Within DD-PBE0 on HSE06 geometries, a cobalt interstitial in zinc blende Si0.5Ge0.5 (an ordered alloy, charge +1, spin 1, about Td symmetry, nucleus: Ge with 4 Si at 2.40 Å, 4.86 Å from the atom with the most spin, mean of 4 alike) (remark: the isotropic part lacks core polarization) is found to have an isotropic ⁷³Ge hyperfine coupling a of 1.37 MHz and an axial ⁷³Ge hyperfine coupling b (A∥ = a + 2b) of 0.04 MHz.
Within HSE06, the carbon–vacancy pair in diamond-cubic germanium (at the measured lattice, charge -2, spin 1, about Cs symmetry, nucleus: Ge with 4 Ge at 2.46 to 2.52 Å, 4.87 Å from the atom with the most spin, mean of 2 alike) (remark: the isotropic part lacks core polarization) is found to have an isotropic ⁷³Ge hyperfine coupling a of -13.8 MHz and an axial ⁷³Ge hyperfine coupling b (A∥ = a + 2b) of -1.76 MHz.
Within PBEsol on HSE06 geometries, a defect pair of an aluminum-on-germanium substitution and a silicon-on-germanium substitution in tetragonal germania (charge 0, spin 1/2, about Cs symmetry, nucleus: Ge with 6 O at 1.83 to 2.02 Å, 2.02 Å from the atom with the most spin) (remark: the isotropic part lacks core polarization) is found to have an isotropic ⁷³Ge hyperfine coupling a of 6.34 MHz and an axial ⁷³Ge hyperfine coupling b (A∥ = a + 2b) of 0.16 MHz.
A defect pair of a germanium-on-silicon substitution and a hafnium-on-silicon substitution in beta-silicon nitride (charge -1, spin 1/2, about C1 symmetry, nucleus: Ge with 4 N at 1.79 to 1.83 Å, part of the defect, 3.33 Å from the atom with the most spin) was studied in HSE06 (remark: this charge is never the stable one; the isotropic part lacks core polarization), where its isotropic ⁷³Ge hyperfine coupling a equals -0.01 MHz and its axial ⁷³Ge hyperfine coupling b (A∥ = a + 2b) equals -0.11 MHz.
A defect pair of a germanium-on-aluminum substitution and a germanium-on-aluminum substitution in w-aluminum nitride (charge -1, spin 1/2, about Cs symmetry, nucleus: Ge with 3 N at 2.02 to 2.04 Å, part of the defect, 2.81 Å from the atom with the most spin) was studied in r²SCAN on HSE06 geometries (remark: this charge is never the stable one; the isotropic part lacks core polarization), where its isotropic ⁷³Ge hyperfine coupling a equals -92.4 MHz and its axial ⁷³Ge hyperfine coupling b (A∥ = a + 2b) equals -4.69 MHz.
A defect pair of a chlorine-on-oxygen substitution and a germanium-on-aluminum substitution in corundum (aluminum oxide) (charge -1, spin 1/2, about C1 symmetry, nucleus: Ge with 3 O at 2.01 to 2.10 Å and 1 Cl at 2.65 Å, part of the defect and with the most spin) was studied in r²SCAN on HSE06 geometries (remark: the isotropic part lacks core polarization), where its isotropic ⁷³Ge hyperfine coupling a equals 33.1 MHz and its axial ⁷³Ge hyperfine coupling b (A∥ = a + 2b) equals -43.9 MHz.
A defect pair of a cadmium-on-gallium substitution and a germanium-on-gallium substitution in α-gallium nitride (charge +1, spin 1/2, about C1 symmetry, nucleus: Ge with 4 N at 1.83 to 1.89 Å, part of the defect, 3.92 Å from the atom with the most spin) was studied in PBEsol on HSE06 geometries (remark: the isotropic part lacks core polarization), where its isotropic ⁷³Ge hyperfine coupling a equals 0.73 MHz and its axial ⁷³Ge hyperfine coupling b (A∥ = a + 2b) equals 0.00 MHz.
Within HSE06, a defect pair of a germanium-on-zirconium substitution and a scandium-on-zirconium substitution in monoclinic zirconium dioxide (charge 0, spin 1/2, about C1 symmetry, nucleus: Ge with 6 O at 1.86 to 2.02 Å, part of the defect, 1.86 Å from the atom with the most spin) (remark: a lower, rearranged state exists; the isotropic part lacks core polarization) is found to have an isotropic ⁷³Ge hyperfine coupling a of 7.75 MHz and an axial ⁷³Ge hyperfine coupling b (A∥ = a + 2b) of 0.24 MHz.
Within PBEsol on HSE06 geometries, Ca on Y's site next to Ge on Y's site in cubic Y2O3 (Ia-3) (charge +1, spin 1/2, on the Y site with 6 O at a mean 2.28 Å and the Y site with 6 O at a mean 2.28 Å, about C1 symmetry, nucleus: Ge with 4 O at 1.79 to 1.82 Å, part of the defect, 2.93 Å from the atom with the most spin) (remark: the isotropic part lacks core polarization) is found to have an isotropic ⁷³Ge hyperfine coupling a of 2.36 MHz and an axial ⁷³Ge hyperfine coupling b (A∥ = a + 2b) of 0.06 MHz.